Crystal; Symmetry; observed; Functional; Remark; Result
Zn4S2SeTe; I-42m; -; PET-MAD-S 1.6 (machine-learned potential); -; "arithmetic mean of the Voigt and Reuss shear moduli 30.13 GPa; VRH Young's modulus 77.87 GPa; C11 88.08 GPa; C12 49.44 GPa; C13 49.88 GPa; C33 87.80 GPa"
Si2AsP; Amm2; -; PET-MAD-S 1.6 (machine-learned potential); -; "arithmetic mean of the Voigt and Reuss shear moduli 55.74 GPa; VRH Young's modulus 138.5 GPa; isotropic Poisson ratio (VRH) 0.242; longitudinal wave speed c_L in a polycrystal 6.458 km s⁻¹; polycrystalline shear wave velocity 3.765 km s⁻¹; Debye temperature from elastic wave velocities 482.5 K"
LiAs3O8; C2/m; -; PBEsol; -; "arithmetic mean of the Voigt and Reuss shear moduli 31.50 GPa; VRH Young's modulus 74.55 GPa; isotropic Poisson ratio (VRH) 0.183; longitudinal wave speed c_L in a polycrystal 4.421 km s⁻¹; polycrystalline shear wave velocity 2.753 km s⁻¹"
1T-HfSe2; P-3m1; -; rev-vdW-DF2; -; "arithmetic mean of the Voigt and Reuss shear moduli 25.11 GPa; VRH Young's modulus 60.71 GPa; energy relative to the Pnma phase -200.8 meV per atom; isotropic Poisson ratio (VRH) 0.209"
LaPdPtGe2; C2; -; MACE-MPA-0 (machine-learned potential); doubtful: it relaxed to a cell whose proportions differ from the given one's by over 8%; "arithmetic mean of the Voigt and Reuss shear moduli 29.63 GPa; VRH Young's modulus 80.57 GPa; highest Γ-point phonon frequency of the simulation cell 191.3 cm-1; relative energy vs. I-4m2 ordering 4.061 meV per atom; isotropic Poisson ratio (VRH) 0.360; longitudinal wave speed c_L in a polycrystal 3.701 km s⁻¹"
VCo2Pt; P4/mmm; -; SevenNet-0 (machine-learned potential); -; "arithmetic mean of the Voigt and Reuss shear moduli 56.08 GPa; VRH Young's modulus 155.9 GPa; C11 292.9 GPa; C12 245.6 GPa; C13 195.7 GPa; C33 279.3 GPa"
CdAl2SiO6; R3; -; MACE-MPA-0 (machine-learned potential); -; "arithmetic mean of the Voigt and Reuss shear moduli 88.32 GPa; VRH Young's modulus 229.6 GPa; C11 342.5 GPa; C12 165.0 GPa; C13 85.76 GPa; C33 367.1 GPa"
fluorite TiO2; Fm-3m; "TiO2 (P42/mnm): Young's modulus 284.2 GPa (density 4250 kg/m3, read from graph); TiO2 (rutile, P42/mnm): shear modulus 108.1 GPa, Poisson's ratio 0.278"; r²SCAN; -; "arithmetic mean of the Voigt and Reuss shear moduli 96.21 GPa; VRH Young's modulus 258.5 GPa; energy relative to the Pbcn phase 269.2 meV per atom; isotropic Poisson ratio (VRH) 0.343"
Ti3Co4Ag; R-3m; -; PET-OMat-S (machine-learned potential); -; "arithmetic mean of the Voigt and Reuss shear moduli 50.14 GPa; VRH Young's modulus 136.2 GPa; C11 251.2 GPa; C12 127.7 GPa; C13 113.2 GPa; C33 236.3 GPa"
Mo3Rh2Cu3; R32; -; MACE-MPA-0 (machine-learned potential); -; "arithmetic mean of the Voigt and Reuss shear moduli 71.48 GPa; VRH Young's modulus 193.7 GPa; C11 310.3 GPa; C12 170.9 GPa; C13 181.7 GPa; C33 311.8 GPa"
Pt2GeSn; Fdd2; -; PET-OMat-S (machine-learned potential); -; "arithmetic mean of the Voigt and Reuss shear moduli 39.10 GPa; VRH Young's modulus 106.0 GPa; highest Γ-point phonon frequency of the simulation cell 208.0 cm-1; relative energy vs. Pmmn ordering 5.613 meV per atom; isotropic Poisson ratio (VRH) 0.355; longitudinal wave speed c_L in a polycrystal 3.712 km s⁻¹"
HgIn4P4Se; R3m; -; PET-OMat-S (machine-learned potential); -; "arithmetic mean of the Voigt and Reuss shear moduli 26.39 GPa; VRH Young's modulus 68.19 GPa; C11 95.17 GPa; C12 35.39 GPa; C13 30.81 GPa; C33 108.2 GPa"
Mg5HgSe3Te3; P3m1; -; SevenNet-l3i5 (machine-learned potential); -; "arithmetic mean of the Voigt and Reuss shear moduli 13.67 GPa; VRH Young's modulus 36.46 GPa; C11 56.72 GPa; C12 30.56 GPa; C13 23.73 GPa; C33 59.09 GPa"
Cu3PSe4; I-42m; -; PET-OMAD-S (machine-learned potential); -; "arithmetic mean of the Voigt and Reuss shear moduli 27.49 GPa; VRH Young's modulus 73.37 GPa; C11 97.85 GPa; C12 62.38 GPa; C13 62.93 GPa; C33 93.73 GPa"
Bi3AsS3; P21/m; -; PBEsol; -; "arithmetic mean of the Voigt and Reuss shear moduli 26.41 GPa; VRH Young's modulus 66.50 GPa; isotropic Poisson ratio (VRH) 0.259; longitudinal wave speed c_L in a polycrystal 3.367 km s⁻¹; polycrystalline shear wave velocity 1.921 km s⁻¹; Debye temperature from elastic wave velocities 213.3 K"
AuCu7; Fm-3m; -; EAM (force field); -; "arithmetic mean of the Voigt and Reuss shear moduli 26.66 GPa; VRH Young's modulus 73.98 GPa; C11 122.7 GPa; C12 103.5 GPa; C44 51.22 GPa; isotropic Poisson ratio (VRH) 0.388"